Computed values

Within r2SCAN with independent particles and HSE06's gap, at 589 nm, B6O7N5H11 (P21) (gap: HSE06, wavelength: 589, thickness: 500) is found to have a refractive index at 589 nm (for photon energies below the direct gap) of 1.60 and an optical birefringence at λ = 589 nm (provided ħω is below the direct bandgap) of 0.221. triclinic NbO₆TaZn (P1, No. 1) (gap: HSE06, wavelength: 589, thickness: 500) was studied in r2SCAN with independent particles and HSE06's gap, at 589 nm, where its refractive index at 589 nm (for photon energies below the direct gap) equals 2.07 and its optical birefringence at λ = 589 nm (provided ħω is below the direct bandgap) equals 0.235. Within r2SCAN with independent particles and r2SCANh's gap, at 589 nm, orthorhombic O₆PoTi₂ (Pbcn, No. 60) (gap: own, wavelength: 589, thickness: 500) is found to have a refractive index at 589 nm (for photon energies below the direct gap) of 2.66 and an optical birefringence at λ = 589 nm (provided ħω is below the direct bandgap) of 0.177. Within r2SCAN with independent particles and G0W0's gap, at 589 nm, trigonal Mg₁₃Se₁₄Zn (P3m1, No. 156) (gap: G0W0, wavelength: 589, thickness: 500) is found to have a refractive index at 589 nm (for photon energies below the direct gap) of 2.44 and an optical birefringence at λ = 589 nm (provided ħω is below the direct bandgap) of 0.054. Within r2SCAN with independent particles and r2SCAN's gap, at 589 nm, triclinic B₄O₁₂Sr₂TiZr (P1̄, No. 2) (gap: own, wavelength: 589, thickness: 500) is found to have a refractive index at 589 nm (for photon energies below the direct gap) of 1.96 and an optical birefringence at λ = 589 nm (provided ħω is below the direct bandgap) of 0.123. Within r2SCAN with independent particles and HSE06's gap, at 589 nm, monoclinic Au₈S₁₆Sc₇Y (Pm, No. 6) (gap: HSE06, wavelength: 589, thickness: 500) is found to have a refractive index at 589 nm (for photon energies below the direct gap) of 3.05 and an optical birefringence at λ = 589 nm (provided ħω is below the direct bandgap) of 0.402. rhombohedral lithium metaborate (R3̄m, No. 166) (gap: HSE06, wavelength: 589, thickness: 500) was studied in r2SCAN with independent particles and HSE06's gap, at 589 nm, where its refractive index at 589 nm (for photon energies below the direct gap) equals 1.59 and its optical birefringence at λ = 589 nm (provided ħω is below the direct bandgap) equals 0.270. Within an independent-particle absorption spectrum (r2SCAN, shifted to HSE06's gap), orthorhombic O₄RaSc₂ (Pnma, No. 62) is found to have a refractive index at 589 nm (for photon energies below the direct gap) of 2.08, a theoretical absorption onset relative to the band gap of 0.80 eV, a 589 nm birefringence of 0.059 and a real part of the complex refractive index at 589 nm of 2.08. Within r2SCAN with independent particles and HSE06's gap, at 589 nm, witherite (BaCO3) (Pnma) (gap: HSE06, wavelength: 589, thickness: 500) is found to have a refractive index at 589 nm (for photon energies below the direct gap) of 1.65 and an optical birefringence at λ = 589 nm (provided ħω is below the direct bandgap) of 0.145. Within r2SCAN with independent particles and HSE06's gap, at 589 nm, orthorhombic N₃TaZn₂ (Imm2, No. 44) (gap: HSE06, wavelength: 589, thickness: 500) is found to have a refractive index at 589 nm (for photon energies below the direct gap) of 2.58 and an optical birefringence at λ = 589 nm (provided ħω is below the direct bandgap) of 0.141. cubic cadmium pyroniobate (Fd3̄m, No. 227) (gap: HSE06, wavelength: 589, thickness: 500) was studied in r2SCAN with independent particles and HSE06's gap, at 589 nm, where its refractive index at 589 nm (for photon energies below the direct gap) equals 2.36 and its optical birefringence at λ = 589 nm (provided ħω is below the direct bandgap) equals 0.000. RbSc2TaO6 (R-3) (gap: HSE06, wavelength: 589, thickness: 500) was studied in r2SCAN with independent particles and HSE06's gap, at 589 nm, where its refractive index at 589 nm (for photon energies below the direct gap) equals 1.80 and its optical birefringence at λ = 589 nm (provided ħω is below the direct bandgap) equals 0.176. Within r2SCAN with independent particles and HSE06's gap, at 589 nm, monoclinic C₄₀Si₃₉Ti (Pm, No. 6) (gap: HSE06, wavelength: 589, thickness: 500) is found to have a refractive index at 589 nm (for photon energies below the direct gap) of 2.63 and an optical birefringence at λ = 589 nm (provided ħω is below the direct bandgap) of 0.048. trigonal calcium metatantalate (P3̄1m, No. 162) (gap: HSE06, wavelength: 589, thickness: 500) was studied in r2SCAN with independent particles and HSE06's gap, at 589 nm, where its refractive index at 589 nm (for photon energies below the direct gap) equals 2.02 and its optical birefringence at λ = 589 nm (provided ħω is below the direct bandgap) equals 0.146. Within r2SCAN with independent particles and HSE06's gap, at 589 nm, CdI2-type silicon disulfide (gap: HSE06, wavelength: 589, thickness: 500) is found to have a refractive index at 589 nm (for photon energies below the direct gap) of 2.74 and an optical birefringence at λ = 589 nm (provided ħω is below the direct bandgap) of 0.249. rhombohedral lead zirconate (R3c, No. 161) (gap: G0W0, wavelength: 589, thickness: 500) was studied in r2SCAN+rVV10 with independent particles and G0W0's gap, at 589 nm, where its refractive index at 589 nm (for photon energies below the direct gap) equals 2.34 and its optical birefringence at λ = 589 nm (provided ħω is below the direct bandgap) equals 0.032.